DFT results

Ga6Y2La (space group P6/mmm)
functional: r²SCAN
lanthanum 5d occupation number per atom: 2.2
DOS-weighted average of E − EF over occupied La 5d states: -2.06 eV
lanthanum 4f occupation number per atom: 0.1
DOS-weighted average of E − EF over occupied La 4f states: -1.69 eV
yttrium 4d occupation number per atom: 1.9
DOS-weighted average of E − EF over occupied Y 4d states: -1.89 eV